second transition state in the aqueous cleavage of the Si-N bond of Si(OH)2F-NHSiH3 (a cluster model of silicon nitride) by HO2⁻ (keeping its O-O bond), 3 further explicit waters, etchant at 1 mol/L, associative path; at this point: H transfer by ωB97M-V/SMD//B3LYP-D4 → WBI of the Si–N bond to the leaving group 0.51, intrinsic atomic orbital (IAO) charge on the Si center 1.87 e, IAO atomic charge on the departing N atom -1.08 e
bare Ag(111) substrate, ordered monolayer of the phosphonic acid C11H23O3P (R-PO(OH)2 → RPO3H* + ½ H2, R = undec-10-enyl), 3.97 molecules per square nanometre, with 2 in the computational cell by r2SCAN+rVV10 on rev-vdW-DF2 geometries (remark: not checked against measurements) → reaction energy per molecule relative to the uncoated surface and gas-phase molecules (negative = favorable) -2.22 eV, WF of the uncoated surface 4.55 eV
transfer of an acetylacetonate ligand from Rh(acac)(CO)2* to the Rh(100) surface, leaving Rh(CO)2*, acac: acetylacetonate by harmonic transition-state theory on rev-vdW-DF2 (remark: this method missed its lab check on barriers) → log₁₀ of the forward rate constant kf (s⁻¹) at 200 °C 2.7, log₁₀ of the forward rate constant kf (s⁻¹) at 300 °C 4.7, log₁₀ of the forward rate constant kf (s⁻¹) at 400 °C 6.0, log10 of the backward rate constant in site⁻¹ s⁻¹ at 300 °C and unit coverages 5.1, log₁₀ of the surface reaction probability per collision from the gas phase at 300 °C 0.0
atomic O on the ferromagnetic Ni(100) surface, 1.8 O atoms/nm², most stable site by r2SCAN+rVV10 on rescaled rev-vdW-DF2 geometries (remark: the same calculation in rev-vdW-DF2 missed its lab check on pure metals) → adsorption energy of O relative to H2O(g) − H2(g) (negative = exothermic) -0.62 eV
a Si vacancy near the interface of SiO2 on Si0.75Ge0.25(110) strained to Si, 8.7 Å into the Si0.75Ge0.25 from interface 1, at a site bonded to 4 Si by r2SCAN meta-GGA (remark: one site in one model; a nearby site is lower; a lower state of another sort isn't counted; not converged with the cell's size; the same calculation in HSE06 missed its lab check) → effective U for charge state +1 0.13 eV, effective U for charge state 0 0.60 eV
bilayer of GaSe-type GaInS2 (S-Ga-In-S from the bottom) on GaSe in AbbA BccB stacking, stacking listed bottom to top, anions in uppercase, layers strained to a common in-plane lattice constant by rev-vdW-DF2 (remark: not checked against measurements; sensitive to the choice of valence shells) → spacing of the atomic planes bounding the van der Waals gap 3.127 Å
diffusion of the interstitial H along the coincidence interface of RhAl(110) with O-terminated α-quartz SiO2(0001), matched at 10:6 surface cells, rotated by 0°, SiO2 strained by 0.9% and -1.1% by DFT (PBEsol) (remark: the same calculation in r2SCAN missed its lab check; an idealized interface; metastable, as the host can rebuild around the defect) → E_seg relative to the same defect in bulk RhAl (negative = bound) -1.99 eV
Mn replacing Cu at the coincident-site interface formed by Al-terminated θ-CuAl2(001) and Ta-terminated WC-type TaN(0001), 1.08 nm² of interface per solute atom, surface cell ratio 3:15, relative rotation 15°, residual TaN strain 0.1% / -3.7% by DFT (PBEsol) (remark: not checked against measurements; an idealized interface, with no sites tried inside the TaN) → segregation energy at the most stable site, relative to a substitutional site in bulk CuAl2 (negative = favorable segregation) -0.31 eV